First-principles data

transition-state theory on r2SCAN+rVV10 predicts that the reaction Ru(PhEt)(Et-chd) → Ru(PhEt)* + Et-chd* (Ru(PhEt)(Et-chd) = (1-ethyl-1,4-cyclohexadiene)(ethylbenzene)ruthenium) at a full inhibitor layer of butanal (bound by butanal → C4H7O* + ½ H2; 5.6 per nm²) on clean (100)-oriented TiN surface (1.78 nm² cell, gas at 10 Pa) (remark: not checked against measurements; from a constrained structure, not a true saddle; its electronic state is in doubt; with estimated vibrations) has a log10 of the prefactor of the reaction from the adsorbed state in s⁻¹ at 250 °C of 13.9 and a log10(k/s⁻¹) from the adsorbed state at 250 °C of -40.5.
transition-state theory on r2SCAN+rVV10 gives the reaction Ru(tmm)(CO)3 → C7H5O3Ru* + H* (by C-H scission; Ru(tmm)(CO)3 = tricarbonyl(trimethylenemethane)ruthenium) at a full inhibitor layer of (dimethylamino)trimethylsilane (bound by SiMe3(NMe2) → SiC5H14N* + ½ H2; 1.9 per nm²) on bare Ru(0001) slab (1.57 nm² cell, gas at 10 Pa) (remark: not checked against measurements; from a constrained structure, not a true saddle; the inhibitors move aside, over an unknown barrier; the rate leaves out the wait in a deeper state, so may be far too fast; the top may be a constrained point on the way into the layer; with estimated vibrations) a log10 of the prefactor of the reaction from the adsorbed state in s⁻¹ at 250 °C of 12.1 and a log10(k/s⁻¹) from the adsorbed state at 250 °C of 2.9.
transition-state theory on r2SCAN+rVV10 predicts that the reaction O-[C3H9Si]* + TiBr4 → O-TiBr3* + [C3H9Si]Br at a full inhibitor layer of (dimethylamino)trimethylsilane (bound by SiMe3(NMe2) + H* → SiC3H9* + C2H7N; 0.7 per nm²) on methylated amorphous SiO2 with 2.8 Si-CH3/nm² and 1.4 OH/nm² (model of SiOCH) (1.45 nm² cell, gas at 10 Pa) (remark: not checked against measurements; one patch of a glass that a learned potential made; the slab may have a lower form; with estimated vibrations) has a log10 of the prefactor of the reaction from the adsorbed state in s⁻¹ at 400 °C of 13.1 and a log10(k/s⁻¹) from the adsorbed state at 400 °C of -0.4.
transition-state theory on r2SCAN+rVV10 predicts that the reaction Hf(NMe2)4 → Hf(NMe2)3* + NMe2* (Hf(NMe2)4 = tetrakis(dimethylamido)hafnium) at a full inhibitor layer of (dimethylamino)trimethylsilane (bound by SiMe3(NMe2) → SiC5H14N* + ½ H2; 2.0 per nm²) on bare Mo(110) slab (1.54 nm² cell, gas at 10 Pa) (remark: not checked against measurements; the inhibitors move aside, over an unknown barrier; with estimated vibrations) has a log10 of the prefactor of the reaction from the adsorbed state in s⁻¹ at 250 °C of 9.0 and a log10(k/s⁻¹) from the adsorbed state at 250 °C of -2.5.